## ZnInGaO₄ (R3m), Au at the Zn position (Au(Zn)), ordered model, charge +1
DFT (r2SCAN) results
smallest eigenvalue of the on-site force-constant matrix of Au: 8.1 eV/Å²
intermediate principal on-site spring constant k_mid of gold: 30.8 eV/Å²
on-site IFC of Au (stiffest axis): 33.6 eV/Å²